Computed values

compound & space group & case & theory & remark & result \\
\hline
N adatom layer on NiAl(110) terminated by both Al and Ni atoms & - & 0.94 nm² surface supercell & r²SCAN+rVV10//rev-vdW-DF2 & not checked against measurements; lies above a mixture of thinner and denser layers in rev-vdW-DF2 & mean reaction energy per adsorbate for forming the adlayer from N2(g), at 4.3 nm⁻² -0.19 eV \\
conversion of an adsorbed C6 ring into an adsorbed C6 chain on Mo(321) & - & chain-C6: a chain of bare carbon atoms, ring-C6: a ring of bare carbon atoms & RPBE//rev-vdW-DF2 & not checked against measurements & ΔE of reaction with adsorbates at infinite separation -1.52 eV \\
Si substituting for Ru at the coincidence interface of RuAl(110) with Si-terminated 3C-SiC(111) & - & 1 solute per 1.64 nm², 13:20 surface unit cell match, twist angle 16.1°, SiC strain 0.8% and -1.3% & r2SCAN meta-GGA & this method missed its lab check; an idealized interface, with no sites tried inside the SiC; the host has moments that may be an artifact; includes a transfer of charge that parted faces wouldn't have & ΔW_sep per solute atom (Rice-Wang), solute on the SiC fracture surface, negative for embrittlement 0.12 eV; ΔW_sep (solute on the SiC fracture surface) 0.01 J/m2 \\
B-doped wurtzite GaN with B on 20.8% of cation sites & - & 0 GPa, Ga38B10N48 quasirandom supercell, single configuration, one polar domain & r²SCAN+rVV10 & not checked against measurements; functionals disagree widely & e33 0.08 C/m² \\
monoclinic zirconia & - & Ta replacing Zr (TaZr) & DD-RSH-CAM & - & distance between Ta and its nearest neighbor O in the +1 charge state 1.93 Å; tantalum displacement from the lattice site in the +1 charge state 0.02 Å; distance between Ta and its nearest neighbor O in the 0 charge state 2.01 Å; tantalum displacement from the lattice site in the 0 charge state 0.02 Å; distance between Ta and its nearest neighbor O in the -1 charge state 2.08 Å; tantalum displacement from the lattice site in the -1 charge state 0.09 Å \\
GaN(10-10), with one OH on each top Ga and one H on each top N & - & etch step *Ga + *OH + HCl(g) → *Ga-Cl + H2O(g) (HCl turning OH into H2O), 0.99 nm² cell & transition-state theory on HSE06-D3(BJ)//r²SCAN+rVV10 & not checked against measurements; a higher saddle may lie on the way; the products lie above the transition state; the saddle covers only a later part of the step & log (base 10) of the forward rate constant in 1/s at 25 °C, with the barrier measured from the start of the path 8.1; log (base 10) of the forward rate constant in 1/s at 250 °C, with the barrier measured from the start of the path 10.1; log (base 10) of the forward rate constant in 1/s at 600 °C, with the barrier measured from the start of the path 11.2 \\
(2×1)-reconstructed Si(100) carrying one Cl on every dimer atom & - & etch step (*Ge)2(*SiCl)SiCl → the surface without it + SiCl2(g) (SiCl2 leaving, with its neighbour's Cl; Ge in place of two of the site's Si neighbours), surface unit cell of 1.18 nm² & HSE06-D3(BJ)//r²SCAN+rVV10 & r2SCAN+rVV10 missed its lab check on barriers; for the first to leave a perfect terrace; the saddle may be that of another motion & E_act 4.81 eV; E_TS − E_intermediate for the reverse step 1.05 eV; overall energy barrier, desorption included (largest energy rise from any state to any later state) 5.46 eV \\
clean InP(110) surface & - & Cl atom (in Cl3Hf; bonded to Hf; Cl-Hf 2.28 Å) of the adsorbed product of the step HfCl4 → HfCl3* + Cl*, θ = 0.68 nm⁻² & r²SCAN ΔSCF on r²SCAN+rVV10 geometries & not checked against measurements; the product may have lower forms & E_B(Cl 2p3/2) − E_B(Cl 2p3/2, Cl bonded to Hf in HfCl4 gas) -1.42 eV; Cl 2p3/2 XPS shift due to initial-state effects, relative to Hf-bound Cl in HfCl4 vapor 0.14 eV; screening contribution to the Cl 2p3/2 binding energy shift with respect to Cl bound to Hf in gaseous HfCl4 -1.56 eV \\
bare Ru(0001) & - & reaction Ru(EtCp)2 → C14H17Ru* + H* (by C-H scission; Ru(EtCp)2 = bis(ethylcyclopentadienyl)ruthenium) at a full inhibitor layer of (dimethylamino)trimethylsilane (bound by SiMe3(NMe2) → SiC5H14N* + ½ H2; 1.9 per nm²), less one molecule per cell,, 1.57 nm² cell, gas at 10 Pa & transition-state theory on r²SCAN+rVV10 & not checked against measurements; an unconfirmed saddle; assumes that the H is carried off; with estimated vibrations & log10(r_net / s⁻¹) per site at 150 °C, competing reactions neglected 4.2; log10(r_net / s⁻¹) per site at 250 °C, competing reactions neglected 4.1; log10(r_net / s⁻¹) per site at 350 °C, competing reactions neglected 4.1 \\
Er-doped wurtzite AlN with Er on 25% of cation sites & - & zero stress, single Al36Er12N48 SQS, homogeneous polarization switching via the nonpolar h-BN-like phase & DFT-LDA & the same calculation in r2SCAN+rVV10 missed its lab check; real films switch at far lower fields & intrinsic coercive field from the maximum slope of the switching path, forward 22.2 MV/cm; intrinsic coercive field for backward switching, from the steepest slope of the energy path 20.5 MV/cm \\
gaseous CF3OCHF2⁻ & - & doublet, in loosely held pieces, anion of: difluoromethyl trifluoromethyl ether & ωB97X-D3(BJ) & - & distance between the closest pair of carbon and fluorine atoms 1.343 Å; distance between the closest pair of carbon and hydrogen atoms 1.102 Å; distance between the closest pair of carbon and oxygen atoms 1.230 Å \\
RuAl & Pm-3m & Hf on Ru's site & r2SCAN meta-GGA & not checked against measurements; may not be converged with the cell's size & E_f − E_f,min for Hf sites, Ru-rich limit bounded by zero native defect formation energy 2.47 eV; E_f − E_f,min for Hf sites, Al-rich limit bounded by zero native defect formation energy 0.57 eV; relative formation energy of Hf (most stable site = 0) at chemical potentials midway between the two limits 1.52 eV \\
AlN(10-10) surface with each top-layer Al capped by one NH2 and each top-layer N by one H & - & band of the Mo-O stretch of O bonded to Mo (mixed with the twist of NH2 bonded to Al and Mo; bend of NH bonded to three Al; the lower in wavenumber of 2 such; one mode per cell) at the reacting site after the step N-H* + MoO2Cl2 → N-MoO2Cl* + HCl, 0.9 nm² supercell & r²SCAN+rVV10 & the product may have lower forms & harmonic frequency 899 cm⁻¹ \\
gaseous GeHBr & - & name: bromogermylene & B2GP-PLYP-D3(BJ)//ωB97X-D3(BJ) & - & vertical ionization energy 9.37 eV \\
CHOH adspecies on the Si termination of tetragonal MoSi2(112) & - & - & optB88-vdW//rev-vdW-DF2 & the same calculation in rev-vdW-DF2 missed its lab check; the surface itself rearranges & formation energy referenced to gas-phase CH4, H2O and H2 1.34 eV \\
Er-doped zinc-blende AlN (50% of cations replaced) & - & 0 GPa, Al24Er24N48 quasirandom supercell, single configuration & r2SCAN meta-GGA & not checked against measurements & a lattice parameter 4.781 Å \\